First-principles data

Within transition-state theory on HSE06-D3(BJ)//r²SCAN+rVV10, the etch step (*O)2SiF2 + HCOOH(g) → (*O)SiF2(OCHO) + *OH (HCOOH breaking the Si-O back bond; once the site has reacted with 1 HF) on OH-functionalized amorphous SiO2 at 4.1 OH/nm² (1.45 nm² slab cell, reaction at the Si with starting bonds of 1.57 and 1.58 Å to F and 1.60 and 1.61 Å to O, of which the 1.61 Å one is cleaved) (remark: r2SCAN+rVV10 missed its lab check on barriers; one patch of a glass that a learned potential made; one site of one small amorphous model; the surface is metastable, as it has a lower form) is found to have a common logarithm of the rate in s⁻¹ per empty site for crossing the barrier from the gas at 1 Torr and 25 °C of -4.2, a common logarithm of the rate in s⁻¹ per empty site for crossing the barrier from the gas at 1 Torr and 250 °C of -2.0, a common logarithm of the rate in s⁻¹ per empty site for crossing the barrier from the gas at 1 Torr and 600 °C of -0.7, a log10 of the elementary-step rate constant in s⁻¹ from the adsorbed state at T = 25 °C of -3.3, a log10 of the elementary-step rate constant in s⁻¹ from the adsorbed state at T = 250 °C of 3.3 and a log10 of the elementary-step rate constant in s⁻¹ from the adsorbed state at T = 600 °C of 6.8.
Within B2GP-PLYP-D3(BJ)//ωB97X-D3(BJ), the gas-phase dissociative ionization e⁻ + Ta(CF3)F4 → Ta(CF3)F3⁺ (rearranged) + F + 2 e⁻ (remark: not checked against measurements) is found to have a thermochemical threshold Eth(0 K) of 12.58 eV.
Within optB88-vdW//rev-vdW-DF2, the reaction Co(tmeda)* → Co* + tmeda* on Si-terminated CoSi2(111) precovered with 2.7 Co per nm² (1.12 nm² cell, tmeda: tetramethylethylenediamine) (remark: the same calculation in rev-vdW-DF2 missed its lab check on clean surfaces' barriers; the barrier may be far too high, as the path may not begin at the reactant's lowest pose) is found to have an activation energy from the adsorbed reactant of 1.21 eV, a reverse activation barrier from the separately adsorbed products of 1.17 eV and a ΔΔE_TS (covered − clean, each vs. gas phase) of 0.36 eV.
Within LAK on r²SCAN geometries, an O atom (bonded to 2 In and 2 Ga; to 1 In and 2 Ga without the defect; 3.50 Å from the defect) at an O vacancy (charge +2; the missing O was bonded to 1 In and 2 Ga; nearest metals Ga at 2.0 Å, Ga at 2.1 Å, In at 2.2 Å, Ga at 3.2 Å and In at 3.2 Å) in amorphous In-Ga mixed oxide with a molar In-to-Ga ratio of 3:1 (remark: such values missed their lab check; a learned potential made the glass) is found to have a nuclear quadrupole coupling constant C_Q of ¹⁷O of -2.61 MHz.
Within r²SCAN+rVV10, a bilayer of α-In2Se3 (fourfold side down) in AbBcA BaAcB stacking (sites lettered from the bottom, anions in capitals) (remark: not checked against measurements; rough, as the gap is nearly or fully closed; a layer's own planes slip at some shifts, so it may keep its form only by symmetry) is found to have a potential step ΔV (upper minus lower vacuum) of -2493.0 mV and a transferred electron density Δn (bottom layer → top layer) of -5.15 ×10¹² cm⁻².
Within ωB97M-V//PBE0-D3(BJ), the gas-phase reaction GaF2Cl → GaF2 + Cl (remark: not checked against measurements) is found to have a reaction enthalpy for bond cleavage at 298 K of 399.3 kJ mol⁻¹, a Gibbs free energy change of the reaction at 298 K and 1 bar of 360 kJ mol⁻¹, a Gibbs free energy change of the reaction at 500 K and 1 bar of 333 kJ mol⁻¹ and a Gibbs free energy change of the reaction at 700 K and 1 bar of 306 kJ mol⁻¹.
Within ωB97M-V/SMD//B3LYP-D4, water-induced Si–H scission in the Si model cluster Si(SiH3)2(OH)-H under aqueous conditions (3 additional explicit water molecules, pure water, associative mechanism) (remark: this method missed its lab check) is found to have a maximum Gibbs energy rise from the reactants or any minimum to a later transition state at 25 °C of 99.6 kJ mol⁻¹ and a log10 of the per-bond transition state theory rate in s⁻¹ at 25 °C in pure H2O of -4.7.
A H_i center in TiN (titanium nitride) [#225] (1 bar H2 atmosphere, in the absence of compound formation) was studied in PBEsol on rescaled r²SCAN geometries (remark: not checked against measurements), where its common logarithm of the equilibrium H-to-host atom ratio in solid solution at 100 °C equals -34.5, its common logarithm of the equilibrium H-to-host atom ratio in solid solution at 400 °C equals -20.7 and its common logarithm of the equilibrium H-to-host atom ratio in solid solution at 800 °C equals -14.2.
Al(acac)(CH₃)₂ on the Al/Ir-terminated IrAl(110) surface (acac: acetylacetonate) was studied in optB88-vdW//rev-vdW-DF2 (remark: the same calculation in rev-vdW-DF2 missed its lab check on binding energies; a bond is so stretched that an adsorbate may be little more than its pieces), where its adsorption Gibbs free energy ΔG_ads(T, p) at T = 200 °C and p = 10 Pa, harmonic approximation equals -0.01 eV, its adsorption Gibbs free energy ΔG_ads(T, p) at T = 300 °C and p = 10 Pa, harmonic approximation equals 0.37 eV and its adsorption Gibbs free energy ΔG_ads(T, p) at T = 400 °C and p = 10 Pa, harmonic approximation equals 0.74 eV.
Within transition-state theory on optB88-vdW//r²SCAN+rVV10 (no better than guessing on published processes), the initial uptake of HfCl4 after the inhibitor N,N-dimethylaniline (100 Pa; a layer with a one-molecule gap in each cell wherever it stays) on clean W(110) vs. amorphous SiO2 with 4.1 OH/nm² (precursor pressure of 10 Pa) (remark: r2SCAN+rVV10 missed its lab check on sticking probabilities; first steps on ideal surfaces, not a film's selectivity; one patch of a glass that a learned potential made; the slab has a lower form; this approach missed its lab check on selectivity; uptake on W(110) may be too high) is found to have a log10 of the uptake selectivity for W(110) over SiO2 (ratio of rates) at 150 °C of 0.0, a log10 of the uptake selectivity for W(110) over SiO2 (ratio of rates) at 250 °C of 0.0 and a log10 of the uptake selectivity for W(110) over SiO2 (ratio of rates) at 350 °C of 0.1.
Within HSE06 on r²SCAN geometries, a-SiOₓ with x = 1.5 and one extra Ca atom (q = 0, ensemble mean over amorphous models, lowest-energy site in each) (remark: not checked against measurements; the glass is a bond-switching model; charge or spin leaves the guest in some cells; the glass settled further in some cells) is found to have a solution energy with a gas-phase Ca atom as reference of -1.68 eV.
the δ-Ni2Si(100) slab in which one Ni atom 3.8 Å below the Ni-terminated surface is replaced by Mg (cell edges b₀ < a₀ < c₀) was studied in RPBE on rescaled rev-vdW-DF2 geometries (remark: the same calculation in rev-vdW-DF2 missed its lab check on pure metals; the clean slab may be magnetic), where its formation energy of substitutional Mg on the Ni site, referenced to solid Mg and ferromagnetic solid Ni equals 1.48 eV.
Within HSE06, polar o-HfO2 co-doped on the cation sublattice with Sc (9.38%) and P (9.38%) (zero external stress, one Hf26Sc3P3O64 SQS supercell, one domain, index 1 for the long axis and 3 for the polar axis, pointing along P relative to fluorite) (remark: not checked against measurements) is found to have an elastic constant C11 of 241 GPa, an elastic constant C22 of 307 GPa, an elastic constant C33 of 321 GPa, an elastic constant C23 of 126 GPa, an elastic constant C13 of 73 GPa and an elastic constant C12 of 93 GPa.
Within r²SCAN+rVV10, HfCl4 adsorbed on a full inhibitor layer of 1-hexene (bound by BuCHCH2 → C6H11* + ½ H2; 3.4 per nm²) on clean tungsten (110) surface (1.48 nm² supercell) (remark: not checked against measurements) is found to have an energy change on adsorption of the intact molecule (negative if bound) of -0.52 eV.
Within rev-vdW-DF2, the band of the bend of SiH bonded to three Si (2 modes per cell) at the reacting site after the step O-H* + HfCl4 → O-HfCl3* + HCl on OH/H-terminated Si(100)-(2×1) (one of each per dimer, all OH on the same side of the dimer row) (cell area 1.2 nm²) (remark: not checked against measurements; the product may have lower forms) is found to have an out-of-plane IR intensity per cell of 0.5 km/mol.
the reaction cyclo[C(CH2CH3)(SiCl3)CHCHCHCH]* → cyclo[C(CH2CH3)(SiCl2)CHCHCHCH]* + Cl* on Ru/Si-terminated CsCl-type RuSi(110) was studied in RPBE//rev-vdW-DF2, where its transition-state energy referenced to the vapor-phase reactant equals 1.96 eV.